Relaxed structures from a DFT study of N on S's site at the Zn core of the 30° Shockley partial in ZnS (F-43m)

They can include metastable forms and reference structures, such as a clean host or a free molecule. Learned potentials proposed many of the starting structures, and made any amorphous part.

The defect in the perfect supercell (NS287Zn288, charge +1), relaxed in r2SCAN:
576
Lattice="19.8046 -18.672 0 19.8046 18.672 0 0 0 15.2456" pbc="T T T"
S 19.802 -16.342 -0.001
Zn 22.002 -15.563 -0.001
S 15.406 -13.234 -0.001
S 22.006 -13.228 0
Zn 17.606 -12.452 0
Zn 24.207 -12.448 0
S 11.005 -10.122 0
S 17.607 -10.116 0
S 24.211 -10.114 0.001
Zn 13.206 -9.34 0.001
Zn 19.808 -9.336 0.001
Zn 26.413 -9.332 -0.001
S 13.206 -7.004 0
S 19.81 -7.001 0.001
S 26.417 -7 0
Zn 8.801 -6.229 0.001
Zn 15.407 -6.223 0.001
Zn 22.013 -6.224 0.001
S 8.801 -3.893 0
S 15.407 -3.888 0.001
S 22.017 -3.889 0.002
Zn 4.392 -3.116 0
Zn 11.002 -3.113 0.001
Zn 17.61 -3.109 0.002
Zn 24.224 -3.117 0.001
S 4.397 -0.781 -0.001
S 11.002 -0.777 0
S 17.606 -0.773 0.001
S 24.215 -0.781 0.001
Zn 6.598 -0.002 0
Zn 13.203 0.004 0.001
Zn 19.809 0.001 0.002
S 6.601 2.333 0
S 13.202 2.341 0
S 19.806 2.337 0.001
S 26.412 2.325 0
Zn 8.8 3.116 0
Zn 15.401 3.123 0.001
Zn 22.009 3.111 0.001
Zn 28.617 3.092 -0.001
S 22.006 5.446 0.001
S 28.612 5.431 0
S 8.803 5.452 0.001
S 15.398 5.459 0
Zn 11 6.241 0
Zn 17.601 6.233 0.001
Zn 24.208 6.219 0.001
Zn 30.81 6.214 0
S 11.001 8.575 -0.001
S 17.598 8.566 0
S 24.205 8.554 0.001
Zn 19.799 9.34 0.001
Zn 26.407 9.328 0.001
S 19.797 11.673 -0.001
S 26.406 11.664 0
Zn 21.998 12.447 -0.001
Zn 15.371 12.472 -0.001
S 31.895 -3.881 1.844
Zn 18.705 -15.562 1.905
S 18.707 -13.226 1.906
S 25.306 -13.228 1.906
Zn 14.306 -12.455 1.904
Zn 20.907 -12.448 1.906
S 14.306 -10.118 1.905
S 20.909 -10.113 1.906
S 27.507 -10.114 1.907
Zn 16.507 -9.337 1.906
Zn 23.111 -9.335 1.906
Zn 29.705 -9.325 1.906
S 9.904 -7.007 1.906
S 16.508 -7.001 1.906
S 23.114 -7 1.906
S 29.709 -6.997 1.903
Zn 12.104 -6.226 1.907
Zn 18.71 -6.222 1.907
Zn 25.318 -6.222 1.904
Zn 31.914 -6.207 1.89
S 5.496 -3.895 1.905
S 12.104 -3.89 1.906
S 18.712 -3.886 1.907
S 25.34 -3.889 1.899
Zn 7.697 -3.116 1.906
Zn 14.305 -3.11 1.907
Zn 20.916 -3.112 1.908
Zn 27.562 -3.128 1.872
Zn 34.095 -3.128 1.887
S 1.093 -0.78 1.903
S 7.7 -0.781 1.905
S 14.304 -0.774 1.907
S 20.911 -0.777 1.908
S 27.523 -0.791 1.898
S 34.107 -0.783 1.9
Zn 29.738 -0.054 1.871
Zn 3.294 -0.004 1.905
Zn 9.9 0 1.906
Zn 16.505 0.006 1.907
Zn 23.115 -0.004 1.906
Zn 36.3 -0.005 1.903
S 3.299 2.331 1.905
S 9.902 2.336 1.906
S 16.502 2.342 1.907
S 23.11 2.332 1.907
S 29.72 2.297 1.896
S 36.31 2.332 1.905
Zn 5.499 3.11 1.906
Zn 12.1 3.12 1.906
Zn 18.705 3.116 1.907
Zn 25.313 3.103 1.906
Zn 31.912 3.096 1.901
S 25.309 5.439 1.907
S 31.911 5.434 1.904
S 12.1 5.455 1.904
S 18.701 5.451 1.907
Zn 7.7 6.225 1.907
Zn 14.295 6.25 1.901
Zn 20.904 6.225 1.907
Zn 27.512 6.211 1.906
S 27.509 8.548 1.906
S 14.287 8.586 1.89
S 20.901 8.559 1.907
Zn 16.491 9.349 1.902
Zn 23.103 9.334 1.907
Zn 29.709 9.329 1.906
S 16.489 11.681 1.898
S 23.101 11.668 1.906
Zn 25.303 12.442 1.906
Zn 18.689 12.455 1.901
S 18.675 14.787 1.889
Zn 20.88 15.557 1.899
S 19.805 -16.338 3.811
Zn 22.005 -15.561 3.811
S 15.407 -13.227 3.811
S 22.006 -13.227 3.812
Zn 17.608 -12.448 3.811
Zn 24.206 -12.449 3.812
S 11.006 -10.122 3.811
S 17.608 -10.112 3.812
S 24.207 -10.115 3.813
Zn 13.206 -9.339 3.811
Zn 19.809 -9.334 3.812
Zn 26.407 -9.337 3.812
S 13.206 -7.003 3.812
S 19.811 -6.999 3.812
S 26.41 -7.004 3.813
Zn 8.801 -6.229 3.812
Zn 15.408 -6.223 3.812
Zn 22.014 -6.223 3.812
Zn 28.613 -6.228 3.807
S 8.8 -3.894 3.812
S 15.408 -3.887 3.813
S 22.023 -3.888 3.811
S 28.619 -3.895 3.807
S 35.197 -3.885 3.807
Zn 4.389 -3.117 3.809
Zn 11.001 -3.114 3.812
Zn 17.611 -3.108 3.814
Zn 24.231 -3.118 3.805
Zn 30.824 -3.127 3.774
S 4.396 -0.782 3.81
S 11.002 -0.778 3.812
S 17.607 -0.772 3.813
S 24.219 -0.783 3.811
S 30.817 -0.789 3.806
S 37.406 -0.777 3.81
Zn 6.597 -0.004 3.811
Zn 13.202 0.004 3.812
Zn 19.81 0.002 3.814
Zn 26.425 -0.015 3.805
Zn 33.014 -0.009 3.804
S 6.6 2.331 3.812
S 13.201 2.34 3.811
S 19.806 2.337 3.814
S 26.416 2.322 3.81
S 33.013 2.329 3.81
Zn 8.799 3.111 3.812
Zn 15.4 3.125 3.811
Zn 22.009 3.11 3.814
Zn 28.622 3.086 3.802
Zn 35.211 3.11 3.81
S 8.8 5.445 3.813
S 22.005 5.446 3.813
S 28.615 5.426 3.809
S 15.395 5.461 3.808
Zn 10.998 6.229 3.812
Zn 17.598 6.233 3.811
Zn 24.208 6.218 3.813
Zn 30.812 6.214 3.81
S 10.999 8.561 3.812
S 17.594 8.567 3.809
S 24.205 8.553 3.813
Zn 13.196 9.348 3.808
Zn 19.796 9.341 3.81
Zn 26.407 9.327 3.813
S 13.194 11.681 3.809
S 19.793 11.675 3.808
S 26.405 11.663 3.812
Zn 21.996 12.448 3.81
Zn 15.393 12.455 3.808
S 21.99 14.782 3.806
Zn 17.592 15.56 3.806
Zn 19.8 18.671 3.81
Zn 18.706 -15.56 5.717
S 18.706 -13.225 5.717
S 25.306 -13.228 5.718
Zn 14.307 -12.45 5.717
Zn 20.907 -12.448 5.718
S 14.307 -10.114 5.717
S 20.907 -10.113 5.718
S 27.506 -10.115 5.719
Zn 16.509 -9.335 5.718
Zn 23.109 -9.336 5.719
Zn 29.705 -9.334 5.719
S 9.904 -7.008 5.717
S 16.509 -6.999 5.718
S 23.111 -7.002 5.719
S 29.706 -7.002 5.719
Zn 12.104 -6.226 5.718
Zn 18.712 -6.221 5.719
Zn 25.314 -6.227 5.719
Zn 31.904 -6.216 5.719
S 5.492 -3.894 5.717
S 12.104 -3.891 5.718
S 18.716 -3.885 5.719
S 25.32 -3.893 5.719
S 31.899 -3.884 5.719
Zn 7.694 -3.117 5.717
Zn 14.305 -3.109 5.718
Zn 20.922 -3.112 5.719
Zn 27.526 -3.122 5.718
Zn 34.099 -3.113 5.717
S 1.096 -0.779 5.717
S 7.699 -0.782 5.717
S 14.303 -0.773 5.718
S 20.914 -0.777 5.719
S 27.518 -0.786 5.718
S 34.109 -0.778 5.717
Zn 3.297 -0.003 5.717
Zn 9.899 -0.002 5.718
Zn 16.504 0.009 5.718
Zn 23.119 -0.006 5.719
Zn 29.722 -0.019 5.716
Zn 36.308 -0.001 5.717
S 3.3 2.332 5.717
S 9.9 2.333 5.718
S 16.5 2.345 5.718
S 23.113 2.33 5.718
S 29.717 2.32 5.717
S 36.31 2.334 5.717
Zn 5.5 3.11 5.718
Zn 12.099 3.116 5.718
Zn 18.703 3.118 5.718
Zn 25.317 3.101 5.718
Zn 31.914 3.104 5.716
S 25.311 5.437 5.718
S 31.912 5.44 5.717
S 12.099 5.45 5.719
S 18.699 5.454 5.718
Zn 7.7 6.223 5.719
Zn 14.297 6.235 5.719
Zn 20.902 6.227 5.718
Zn 27.515 6.206 5.717
S 27.511 8.544 5.717
S 14.294 8.569 5.719
S 20.898 8.562 5.718
Zn 16.495 9.344 5.718
Zn 23.101 9.334 5.718
Zn 29.709 9.328 5.717
S 16.494 11.678 5.718
S 23.098 11.669 5.717
Zn 25.301 12.443 5.717
Zn 18.695 12.452 5.717
S 18.692 14.786 5.717
Zn 20.895 15.559 5.717
S 19.805 -16.338 7.623
Zn 22.005 -15.561 7.623
S 15.407 -13.226 7.623
S 22.006 -13.227 7.624
Zn 17.608 -12.448 7.624
Zn 24.206 -12.449 7.624
S 11.006 -10.122 7.624
S 17.608 -10.112 7.624
S 24.207 -10.115 7.625
Zn 13.206 -9.339 7.624
Zn 19.81 -9.334 7.625
Zn 26.407 -9.336 7.626
S 13.206 -7.003 7.624
S 19.811 -6.999 7.625
S 26.41 -7.004 7.626
Zn 8.801 -6.229 7.623
Zn 15.408 -6.222 7.624
Zn 22.014 -6.223 7.626
Zn 28.613 -6.227 7.631
S 8.8 -3.894 7.622
S 15.408 -3.887 7.623
S 22.023 -3.888 7.627
S 28.618 -3.894 7.63
S 35.196 -3.884 7.628
Zn 4.389 -3.116 7.625
Zn 11 -3.113 7.623
Zn 17.611 -3.108 7.623
Zn 24.232 -3.117 7.634
S 4.396 -0.782 7.624
S 11.002 -0.778 7.624
S 17.607 -0.772 7.623
S 24.219 -0.782 7.626
S 30.816 -0.787 7.628
S 37.406 -0.777 7.624
Zn 6.597 -0.004 7.624
Zn 13.202 0.004 7.624
Zn 19.81 0.002 7.623
Zn 26.424 -0.014 7.63
Zn 33.014 -0.007 7.628
S 6.6 2.331 7.624
S 13.201 2.34 7.625
S 19.806 2.338 7.623
S 26.416 2.323 7.626
S 33.012 2.33 7.623
Zn 8.799 3.111 7.624
Zn 15.4 3.125 7.626
Zn 22.009 3.111 7.622
Zn 28.622 3.087 7.631
Zn 35.211 3.11 7.623
S 8.801 5.446 7.625
S 22.005 5.446 7.622
S 28.615 5.427 7.626
S 15.395 5.462 7.63
Zn 10.999 6.229 7.625
Zn 17.598 6.233 7.625
Zn 24.208 6.219 7.622
Zn 30.812 6.214 7.624
S 10.999 8.562 7.626
S 17.594 8.568 7.628
S 24.205 8.554 7.622
Zn 13.196 9.349 7.63
Zn 19.796 9.341 7.625
Zn 26.407 9.327 7.622
S 13.193 11.682 7.63
S 19.793 11.675 7.626
S 26.405 11.663 7.622
Zn 21.996 12.448 7.624
Zn 15.393 12.455 7.628
S 21.99 14.782 7.627
Zn 17.592 15.561 7.628
Zn 19.801 18.671 7.623
Zn 30.823 -3.125 7.663
Zn 18.705 -15.562 9.529
S 18.707 -13.226 9.529
S 25.306 -13.228 9.53
Zn 14.306 -12.454 9.53
Zn 20.908 -12.448 9.53
S 14.306 -10.118 9.53
S 20.909 -10.113 9.53
S 27.507 -10.113 9.531
Zn 16.507 -9.337 9.53
Zn 23.111 -9.335 9.532
Zn 29.705 -9.324 9.533
S 9.904 -7.007 9.529
S 16.508 -7.001 9.53
S 23.115 -7 9.531
S 29.709 -6.996 9.535
Zn 12.104 -6.226 9.529
Zn 18.71 -6.222 9.53
Zn 25.318 -6.222 9.535
Zn 31.914 -6.205 9.549
S 5.496 -3.894 9.528
S 12.104 -3.89 9.529
S 18.712 -3.886 9.529
S 25.341 -3.889 9.539
Zn 7.697 -3.116 9.529
Zn 14.305 -3.11 9.529
Zn 20.916 -3.112 9.53
Zn 34.094 -3.126 9.547
S 1.093 -0.78 9.53
S 7.7 -0.78 9.529
S 14.304 -0.774 9.529
S 20.911 -0.776 9.529
S 27.522 -0.789 9.537
S 34.106 -0.782 9.533
Zn 3.294 -0.004 9.53
Zn 9.9 0.001 9.529
Zn 16.505 0.006 9.529
Zn 23.115 -0.003 9.531
Zn 36.3 -0.004 9.531
S 3.299 2.331 9.53
S 9.902 2.336 9.53
S 16.502 2.343 9.53
S 23.109 2.332 9.529
S 29.719 2.299 9.538
S 36.31 2.333 9.528
Zn 5.499 3.11 9.53
Zn 12.1 3.121 9.531
Zn 18.705 3.117 9.529
Zn 25.313 3.104 9.53
Zn 31.911 3.097 9.532
S 25.309 5.44 9.528
S 31.911 5.435 9.53
S 12.099 5.457 9.533
S 18.701 5.452 9.529
Zn 7.701 6.226 9.53
Zn 20.904 6.225 9.528
Zn 27.511 6.212 9.529
Zn 14.295 6.251 9.537
S 27.509 8.548 9.528
S 14.286 8.588 9.548
S 20.901 8.56 9.528
Zn 16.491 9.35 9.535
Zn 23.103 9.334 9.528
Zn 29.709 9.329 9.529
S 16.489 11.682 9.538
S 23.101 11.668 9.528
Zn 25.303 12.443 9.528
Zn 18.689 12.455 9.534
S 18.675 14.788 9.545
Zn 20.881 15.558 9.535
S 31.894 -3.879 9.592
Zn 27.563 -3.126 9.566
Zn 29.738 -0.052 9.564
S 19.802 -16.342 11.435
Zn 22.002 -15.563 11.435
S 15.406 -13.233 11.435
S 22.006 -13.227 11.435
Zn 17.606 -12.452 11.435
Zn 24.207 -12.448 11.436
S 11.005 -10.121 11.435
S 17.607 -10.116 11.435
S 24.211 -10.113 11.437
Zn 13.206 -9.34 11.435
Zn 19.808 -9.336 11.436
Zn 26.413 -9.331 11.439
S 13.206 -7.004 11.435
S 19.81 -7.001 11.436
S 26.418 -6.999 11.438
Zn 8.801 -6.228 11.434
Zn 15.407 -6.223 11.435
Zn 22.013 -6.223 11.437
S 8.801 -3.893 11.434
S 15.407 -3.887 11.435
S 22.018 -3.889 11.436
Zn 4.392 -3.116 11.434
Zn 11.002 -3.113 11.435
Zn 17.61 -3.109 11.436
Zn 24.224 -3.116 11.437
S 4.398 -0.781 11.435
S 11.003 -0.777 11.435
S 17.606 -0.773 11.435
S 24.214 -0.781 11.436
S 37.397 -0.782 11.436
Zn 6.598 -0.001 11.435
Zn 13.203 0.005 11.435
Zn 19.809 0.002 11.435
Zn 26.421 -0.012 11.442
Zn 39.596 -0.005 11.436
S 6.602 2.334 11.435
S 13.202 2.341 11.436
S 19.806 2.337 11.435
S 26.412 2.326 11.435
S 33.011 2.319 11.436
Zn 8.8 3.117 11.436
Zn 15.402 3.124 11.436
Zn 22.009 3.111 11.435
Zn 28.617 3.092 11.436
Zn 35.208 3.1 11.437
S 22.005 5.446 11.434
S 28.612 5.431 11.435
S 8.803 5.452 11.437
S 15.398 5.46 11.437
Zn 11 6.242 11.439
Zn 17.601 6.233 11.436
Zn 24.208 6.219 11.434
Zn 30.81 6.214 11.435
S 11.001 8.576 11.439
S 17.598 8.566 11.437
S 24.205 8.555 11.434
Zn 19.799 9.34 11.435
Zn 26.407 9.329 11.434
S 19.797 11.673 11.435
S 26.406 11.664 11.434
Zn 21.998 12.447 11.435
Zn 15.37 12.473 11.438
S 21.995 14.781 11.435
Zn 28.619 -6.208 11.454
S 28.684 -3.884 11.461
S 35.143 -3.875 11.482
S 30.829 -0.854 11.46
Zn 32.999 -0.022 11.452
Zn 13.184 9.403 11.457
S 13.167 11.734 11.485
Zn 17.54 15.555 11.454
Zn 30.995 -3.248 11.732
Zn 18.693 -15.574 13.34
S 18.702 -13.235 13.34
S 25.313 -13.221 13.341
Zn 14.306 -12.455 13.34
Zn 20.903 -12.453 13.341
S 14.306 -10.118 13.34
S 20.907 -10.117 13.341
S 27.526 -10.095 13.342
Zn 16.507 -9.337 13.341
Zn 23.109 -9.337 13.341
Zn 29.725 -9.278 13.343
S 9.904 -7.007 13.34
S 16.507 -7.002 13.341
S 23.112 -7.002 13.341
S 29.758 -6.948 13.342
Zn 12.104 -6.226 13.341
Zn 18.71 -6.222 13.341
Zn 25.316 -6.224 13.342
Zn 31.889 -5.846 13.346
S 5.497 -3.894 13.34
S 12.104 -3.89 13.34
S 18.711 -3.887 13.341
S 25.325 -3.891 13.342
N 31.907 -3.884 13.341
Zn 33.747 -3.226 13.34
Zn 7.698 -3.115 13.34
Zn 14.305 -3.11 13.341
Zn 20.916 -3.112 13.342
Zn 27.541 -3.136 13.342
S 1.094 -0.78 13.34
S 7.701 -0.78 13.34
S 14.304 -0.774 13.341
S 20.91 -0.777 13.341
S 27.521 -0.79 13.341
S 34.08 -0.844 13.339
Zn 3.295 -0.002 13.34
Zn 9.9 0.001 13.341
Zn 16.505 0.006 13.341
Zn 23.113 -0.004 13.341
Zn 29.738 -0.032 13.341
Zn 36.266 -0.04 13.34
S 3.301 2.333 13.34
S 9.902 2.337 13.341
S 16.502 2.342 13.341
S 23.109 2.332 13.341
S 29.715 2.312 13.34
S 36.3 2.308 13.34
Zn 5.502 3.115 13.341
Zn 12.101 3.121 13.341
Zn 18.705 3.116 13.341
Zn 25.312 3.104 13.341
Zn 31.911 3.098 13.34
S 25.308 5.44 13.34
S 31.911 5.436 13.34
S 12.101 5.457 13.341
S 18.702 5.451 13.341
Zn 7.708 6.241 13.342
Zn 14.297 6.247 13.342
Zn 20.905 6.225 13.341
Zn 27.511 6.212 13.34
S 27.509 8.549 13.34
S 14.294 8.581 13.342
S 20.902 8.559 13.34
Zn 23.104 9.334 13.34
Zn 29.708 9.329 13.34
Zn 16.495 9.354 13.341
S 16.489 11.682 13.34
S 23.102 11.668 13.34
Zn 25.303 12.443 13.34
Zn 18.687 12.451 13.34
S 18.685 14.783 13.34
Zn 20.885 15.558 13.34
Zn 30.994 -3.252 14.953
Zn 28.618 -6.209 15.23
S 28.684 -3.885 15.222
S 35.143 -3.876 15.198
S 30.83 -0.856 15.22
S 37.397 -0.783 15.243
Zn 26.421 -0.013 15.24
Zn 32.999 -0.023 15.227
Zn 39.596 -0.006 15.243
S 33.011 2.318 15.243
Zn 35.209 3.1 15.243
Zn 13.184 9.402 15.228
S 13.169 11.732 15.2
S 21.994 14.781 15.244
Zn 17.54 15.554 15.226
